Within r²SCAN+rVV10, the rubidium gallium arsenide Rb5GaAs2 (R-3m) is found to have an average interband dielectric loss factor ε″ over the 800–2500 nm band of 4.0.

Sc2MgIr4In (P4/mmm) was studied in r2SCAN, where its average interband dielectric loss factor ε″ over the 800–2500 nm band equals 23.

Within r2SCAN, Zr2Ru3In (P4/mmm) is found to have an average interband dielectric loss factor ε″ over the 800–2500 nm band of 14.

Ag4AuZn5 intermetallic (P4/mmm) was studied in r2SCAN, where its average interband dielectric loss factor ε″ over the 800–2500 nm band equals 6.2.